Computed values

crystal  case  method  remark  partial charge of the attacked hafnium from Bader analysis [e]  net Bader charge on the departing O [e]  Bader charge of the molecule-derived attacking H [e]  Bader effective charge of the H atom that undergoes transfer [e]
amorphous HfO2  reaction Hf-O + H2 → Hf-H + H-O of one molecule with one Hf-O bond, at one 2.2 Å bond picked as typical, with the attacked Hf bonded to 8 O, and the leaving O to 3 Hf at angles of 103° and 144° to the bond, with the molecule beside it, before it reacts  r2SCAN+rVV10  a learned potential made the glass  2.68  -1.30  -0.08  0.07